{"compound": "reaction AlH(CH3)2F* + IrF5* → Al(CH3)2F* + IrHF5* on the Al/Ir-terminated IrAl(110) surface", "method": "rev-vdW-DF2", "remark": "this method puts whole depositions too far uphill; a bond is so stretched that an adsorbate may be little more than its pieces", "ΔrE for separately adsorbed species [eV]": 0.91}
{"compound": "amorphous HfAl2O5", "system": "reaction Al-O + HF → Al-F + H-O of one molecule with one Al-O bond, at one 1.84 Å bond picked as typical, with the attacked Al bonded to 6 O, and the leaving O to 3 Al at angles of 98° and 105° to the bond", "method": "r2SCAN on r2SCAN+rVV10 geometries", "remark": "the same calculation in r2SCAN+rVV10 missed its lab check on reaction energies; a learned potential made the glass; other bonds change too; the search is unsure in glasses with a metal; the molecule splits at another bond first; the attacked bond doesn't fully break", "product-state energy with the free molecule plus empty glass as the zero of energy (negative = more stable) [eV]": -0.10}
{"compound": "a-HfO2 (6.7 OH/nm²)", "system": "reaction Hf(NMe2)4 → HfC8H24N4(H)* (in which the surface's O-H bond parts, with what it took from the surface in brackets; Hf(NMe2)4 = tetrakis(dimethylamido)hafnium) at a full inhibitor layer of (dimethylamino)trimethylsilane (bound by SiMe3(NMe2) + H* → SiC3H9* + C2H7N; 2.5 per nm²), less one molecule per cell,, A = 1.19 nm² per cell", "method": "HSE06-D3(BJ)//r2SCAN+rVV10", "remark": "not checked against measurements; one patch of a glass that a learned potential made", "reaction energy from the separated reactants to the adsorbed products [eV]": -1.55}
{"compound": "elementary step HCO* + * → CH* + O* on Ir(211)", "method": "r2SCAN+rVV10//rev-vdW-DF2", "remark": "not checked against measurements", "ΔrE for separately adsorbed species [eV]": -0.48}
{"compound": "reaction of adsorbed TiHCl3 with adsorbed H to form adsorbed TiCl3 and adsorbed H2 on the Al-terminated (110) facet of Al3Ti", "method": "optB88-vdW//rev-vdW-DF2", "remark": "this method puts whole depositions too far uphill", "ΔrE for separately adsorbed species [eV]": 0.63}
{"compound": "the reaction Co(CH2CHCH2)* + H* → Co* + CH3CHCH2* on Al/Co-terminated CoAl(110)", "method": "rev-vdW-DF2", "remark": "this method puts whole depositions too far uphill; the program warned about an electronic state", "ΔrE for separately adsorbed species [eV]": 0.18}
{"compound": "CH3NH* → CH3* + NH* over Ni-terminated δ-Ni2Si (100) (b < a < c)", "method": "optB88-vdW//rev-vdW-DF2", "remark": "not checked against measurements", "ΔrE for separately adsorbed species [eV]": 0.32}
{"compound": "a-Al2O3 (7.2 OH/nm²)", "system": "reaction SiMe3Cl → SiMe3* + Cl* (SiMe3Cl = chlorotrimethylsilane), A = 1.11 nm² per cell", "method": "rev-vdW-DF2//r2SCAN+rVV10", "remark": "not checked against measurements; one patch of a glass that a learned potential made; the slab has a lower form", "reaction energy from the separated reactants to the adsorbed products [eV]": -0.33}
{"compound": "elementary step MoO2F2* + * → MoOF2* + O* on Mo(110)", "method": "optB88-vdW//rev-vdW-DF2", "remark": "this method puts whole depositions too far uphill", "ΔrE for separately adsorbed species [eV]": -0.40}
{"compound": "Ge(100)-(2×1), with one H on each dimer atom", "system": "reaction GeH4 → GeH3* + H*, 1.28 nm² cell", "method": "rev-vdW-DF2//r2SCAN+rVV10", "remark": "not checked against measurements", "reaction energy from the separated reactants to the adsorbed products [eV]": -0.23}
{"compound": "CH3N(a) → CH3(a) + N(a) on NiAl(110)-Al/Ni", "method": "RPBE//rev-vdW-DF2", "remark": "not checked against measurements", "ΔrE for separately adsorbed species [eV]": 0.87}
{"compound": "hydrogenated amorphous silicon carbonitride (SiCN:H) with 39% H (modelled as Si36N22C28H54)", "system": "reaction Si-CH3 + HF → Si-F + CH4 of one molecule with one Si-CH3 bond, at one 1.86 Å bond picked for a low transition state, with the attacked Si bonded to 2 N and 2 C, and the leaving C to 3 H and 1 Si at angles of 110°, 111° and 112° to the bond", "method": "rev-vdW-DF2 on r2SCAN+rVV10 geometries", "remark": "the same calculation in r2SCAN+rVV10 missed its lab check on reaction energies; the glass is a bond-switching model", "net reaction energy (zero at infinitely separated molecule and glass, byproduct evolved as free gas, exothermic negative) [eV]": -1.42}
{"compound": "elementary step CH2NH* + * → CHNH* + H* on RuAl(100) with Al termination", "method": "rev-vdW-DF2", "remark": "not checked against measurements", "ΔrE for separately adsorbed species [eV]": 0.28}
{"compound": "Si(100)-(2×1), with one Cl on each dimer atom", "system": "reaction SnCl4 → SnCl3* + Cl* (opening one of the surface's Si-Si bonds), 1.18 nm² cell", "method": "optB88-vdW//r2SCAN+rVV10", "remark": "not checked against measurements", "reaction energy from the separated reactants to the adsorbed products [eV]": 1.03}
{"compound": "hydrogen-free a-SiOC containing 9 at.% carbon (Si42C10O64 cell)", "system": "reaction Si-C + H2 → Si-H + H-C of one molecule with one Si-C bond, one representative site: d(Si–C) = 1.89 Å, attacked Si neighbors 3 O + 1 C, leaving C neighbors 4 Si, ∠Si–C–Si = 107°, 114°, 117° from this bond", "method": "PBE0-D3(BJ) on r2SCAN+rVV10 geometries", "remark": "the same calculation in r2SCAN+rVV10 missed its lab check on reaction energies; the glass is a bond-switching model", "product-state energy with the free molecule plus empty glass as the zero of energy (negative = more stable) [eV]": 1.45}
{"compound": "otherwise clean Si(001)-2×1, with its top layer of Ge", "system": "reaction CH(CH3)2* → H* + C3H6(g) (β-hydride elimination; the group's β H atom goes to a surface Ge atom that is two bonds from its site) at the two atoms of one dimer (Ge-CH(CH3)2 and Ge-H), 2.36 nm² cell", "method": "HSE06-D3(BJ)//r2SCAN+rVV10", "remark": "not checked against measurements; a state with two lone dangling bonds may have a lower, spin-polarized form", "reaction energy ΔE with the products at infinite separation [eV]": 2.04, "reaction energy (to the adsorbed products, before desorption) [eV]": 1.16, "E_des of the gas-phase product [eV]": 0.88}